With LAK, we obtain for Ti2Pt2SnSi [P-4m2] (remark: doubtful: it includes the strain energy of another functional's geometry) an energy of mixing from TiPtSn and TiPtSi in the F-43m structure of 32.38 meV/atom.